First-principles data

Formula & Case & Method & Remark & Shortest Cl(adsorbate)-Al(surface) bond length [Å] & Largest Cl-H bond length change upon adsorption [Å] \\
\hline
HCl on bare alpha-Al$_2$O$_3$(1$\bar{1}$02) & 0.82 intact molecules per nm² & r2SCAN+rVV10 & at best metastable, as a reacted form is lower in r2SCAN+rVV10 & 2.55 & 0.010 \\